* zircon-type O$_{4}$PSc: Meep, on r²SCAN with the gap of HSE06 wire-grid PER at 193 nm 0.2 dB, transmission of the wire grid at 193 nm 96 %
* B$_{2}$HfO$_{6}$Sr (R$\bar{3}$): hybrid DFT (HSE06) HSE06 lattice thermal conductivity in the a direction at 300 K from the phonon BTE 5.65 W/m·K, κ$_{L}$ along b at 300 K (BTE, HSE06) 5.65 W/m·K, lattice thermal cond. κ$_{latt}$ ∥ c (T = 300 K, HSE06, Boltzmann eq.) 3.59 W/m·K, phonon mean free path at 50% cumulative lattice thermal conductivity at 300 K (BTE, HSE06) 25.5 nm, mean phonon thermal conductivity κ$_{ph}$ at 300 K for isotopically pure material (Boltzmann transport, HSE06) 5.03 W/m·K, 4ph share of the total scattering rate of heat-carrying phonons at 300 K (HSE06 phonon BTE) 7.7 %
* BeCd$_{3}$Te$_{4}$ (P$\bar{4}$3m): r²SCAN0 (remark: without LO-TO splitting) maximum zone-center phonon frequency (no LO-TO splitting) 396 cm-1
* N$_{4}$Th$_{3}$ (R$\bar{3}$m), temperature: 300: DFT-PBEsol κ$_{L}$ in the highest-conductivity direction (BTE, PBEsol, 300 K) 6.84 W/m·K, κ$_{l}$,avg (300 K, isotopically pure, BTE, PBEsol) 6.21 W/m·K, relative contribution of four-phonon processes to the scattering of heat-carrying modes at 300 K, from the Boltzmann transport equation with the PBEsol functional 8.0 %, phonon mean free path at 50% cumulative lattice thermal conductivity at 300 K (BTE, PBEsol) 31.6 nm, a-axis lattice thermal conductivity at 300 K (BTE, PBEsol) 6.84 W/m·K, κ$_{ph}$,b (300 K, PBEsol BTE) 6.84 W/m·K
* Sr3GaGe3 (C2/m): r²SCAN, from the optical spectrum free-carrier plasma energy 1.52 eV
* GaRhTa (P$\bar{6}$2m): DFT (r2SCAN) net magnetization 0.0 μB per atom
* BiS$_{3}$Sb (Pnma): r²SCAN+rVV10 lattice thermal conductivity along the a axis at 300 K from the Boltzmann transport equation with r2SCAN 0.66 W/m·K, lattice contribution to the thermal conductivity along b at 300 K (Boltzmann transport, r2SCAN meta-GGA) 3.10 W/m·K, r2SCAN BTE lattice thermal conductivity along c at 300 K 1.01 W/m·K, MFP below which phonons contribute 50% of κ$_{lat}$ at 300 K (r²SCAN, BTE) 18.9 nm, isotope-pure κ$_{ph}$ at T = 300 K, averaged over directions (BTE, r2SCAN) 1.59 W/m·K, 4-phonon to total scattering rate ratio for heat-carrying modes (phonon BTE, r2SCAN, 300 K) 8.0 %
* CdGe$_{2}$MgP$_{4}$ (1 0 5) surface (I$\bar{4}$): DFT (r2SCAN) (remark: may be polar) surface energy γ 0.9 J/m²
* AgBSe$_{2}$ (I$\bar{4}$2d): PBEsol, with HSE06's band energies acoustic phonon contribution to electron resistivity (to the nearest 5%) 30 %, τ$_{m}$ (electrons) 45 fs, electron mobility μ$_{e}$ along the most favorable axis, from full electron–phonon matrix elements 260 cm²/(V s), n-type Seebeck coefficient magnitude predicted by that model for 10¹⁸ carriers/cm³ 370 uV/K, electron density-of-states effective mass (HSE06) 0.37 m₀, basal-plane electron mobility (tetragonal, trigonal or hexagonal crystal) 180 cm²/(V s)
* Ca$_{2}$LaZn (1 0 0) surface (I4/mmm): r²SCAN+rVV10 E$_{vac}$ − E$_{F}$ 2.9 eV
* BiCsHg$_{3}$ (0 0 1) surface (Cmcm): r²SCAN+rVV10 E$_{vac}$ − E$_{F}$ 3.7 eV
* HgTe$_{3}$Y$_{4}$ (Cmmm): r²SCAN+rVV10, from the optical spectrum free-carrier plasma energy 2.56 eV
* PdS$_{2}$ (C2/c): DFT (r2SCAN) formation energy per atom -0.3 eV per atom [experiment: PdS2 (Pbca): formation enthalpy = -81.2 kJ/mol, or -0.281 eV/atom (298 K)]
* Ba2MgO3 (C2/c): a photodiode's simulation (drift-diffusion, with HSE06's gap and AMSET on r²SCAN's bands) (remark: for evenly absorbed light, since the calculation absorbs none) photodiode 3 dB bandwidth 0.26 GHz, saturation current density J$_{sat}$ 141.1 A/cm²
* Ge (P43212): G0W0@r²SCAN (with r²SCAN's spin-orbit coupling added) calculated spin-orbit-corrected G0W0 minimum direct gap 0.91 eV, smallest vertical gap minus band gap by single-shot GW including spin-orbit effects 0.00 eV
* Ca$_{2}$GeLaN (P4/mmm): hybrid DFT (HSE06) calculated bandgap energy 0.0 eV
* HfIr$_{2}$Si (Cmcm): DFT (r2SCAN) formation energy per atom -1.0 eV per atom
* BCa$_{3}$N$_{3}$ (P4/mmm): DFT (r2SCAN) ion-clamped dielectric constant (r²SCAN) 4.89
* chalcopyrite-type P$_{2}$SiZn: r²SCAN, quasi-harmonic to first order direction-averaged linear expansion coefficient α$_{L}$(300 K) computed with the r2SCAN functional 5.3 10⁻⁶/K, mean α$_{L}$ (r²SCAN, 300–1000 K) 6.4 10⁻⁶/K, r2SCAN Grüneisen parameter γ at 300 K 0.81, α$_{V}$ B$_{T}$ (300 K, r²SCAN) 1.47 MPa/K [experiment: linear thermal expansion coefficient = 4.4 10⁻⁶/K (chalcopyrite, polycrystal, 298 K)]
* AgZnGaS3 (I-42d), temperature: 600, bands: hse06, carriers: electrons, doping: 19: strained cells' levels (r²SCAN, without spin-orbit coupling) electron deformation potential 6.1 eV
* Al$_{4}$Au$_{3}$Si$_{2}$Th$_{2}$ (1 3 1) surface (Cmmm): DFT (r2SCAN) E$_{vac}$ − E$_{F}$ 4.0 eV
* Ac$_{5}$GeTe$_{4}$ (I4/m): r²SCAN+rVV10 calculated bandgap energy 0.0 eV
* Hf3P (P42/n), (121) surface: DFT (r2SCAN) surface energy γ 2.1 J/m²
* wurtzite GaP (P6$_{3}$mc): r²SCAN, without spin-orbit coupling, over all directions effective mass of electrons 0.25 m₀ [experiment: GaP (F-43m): electron mass = 0.25 m_e (n-type, cyclotron mass, B along [100], pulsed-field cyclotron resonance)]